First-principles data

We ran PET-MAD-S 1.6 (machine-learned potential) on Nb4Mo8Ir3Rh (Cm) and found that its transverse sound velocity v_t of the polycrystalline aggregate is 2.631 km s⁻¹ and its elastic Debye temperature θ_D is 349.0 K.

We ran PET-OMAD-S (machine-learned potential) on HfZrTiPtAu2Al3 (Pm) and found that its transverse sound velocity v_t of the polycrystalline aggregate is 2.348 km s⁻¹ and its elastic Debye temperature θ_D is 302.8 K.

When NbMo3Co3 (P-6m2) is calculated with r2SCAN meta-GGA, the transverse sound velocity v_t of the polycrystalline aggregate is 3.689 km s⁻¹ and the elastic Debye temperature θ_D is 515.3 K.

We ran MACE-MPA-0 (machine-learned potential) on Sc5Sb3AsS (Imm2) and found that its transverse sound velocity v_t of the polycrystalline aggregate is 2.894 km s⁻¹ and its elastic Debye temperature θ_D is 335.5 K.

We ran PET-OMat-S (machine-learned potential) on Y2Lu2As2SbBi (P2/m) and found that its transverse sound velocity v_t of the polycrystalline aggregate is 2.209 km s⁻¹ and its elastic Debye temperature θ_D is 244.0 K.

We ran PET-OMat-S (machine-learned potential) on FeRu2B3 (R32) and found that its transverse sound velocity v_t of the polycrystalline aggregate is 4.455 km s⁻¹ and its elastic Debye temperature θ_D is 694.9 K.

We ran PET-OMat-S (machine-learned potential) on FeMoCo16 (C2/m) and found that its transverse sound velocity v_t of the polycrystalline aggregate is 3.153 km s⁻¹ and its elastic Debye temperature θ_D is 469.0 K.

We ran SevenNet-0+D3(BJ) (machine-learned potential) on HfZrMo4O16 (Pm) and found that its transverse sound velocity v_t of the polycrystalline aggregate is 2.374 km s⁻¹ and its elastic Debye temperature θ_D is 299.7 K.

When BaSrCu2O4 (P-1) is calculated with MACE-MPA-0 (machine-learned potential), the transverse sound velocity v_t of the polycrystalline aggregate is 2.646 km s⁻¹ and the elastic Debye temperature θ_D is 349.8 K.

When Fe5Pt2Pd2Ni (P4mm) is calculated with r2SCAN meta-GGA, the transverse sound velocity v_t of the polycrystalline aggregate is 2.524 km s⁻¹ and the elastic Debye temperature θ_D is 355.5 K.

We ran PET-OMat-S (machine-learned potential) on Fe4Co8In3Ga (Pm-3m) and found that its transverse sound velocity v_t of the polycrystalline aggregate is 2.697 km s⁻¹ and its elastic Debye temperature θ_D is 383.6 K.

When Hf3TiPt6Ni6 (Fmm2) is calculated with MACE-MPA-0 (machine-learned potential), the transverse sound velocity v_t of the polycrystalline aggregate is 2.644 km s⁻¹ and the elastic Debye temperature θ_D is 360.6 K.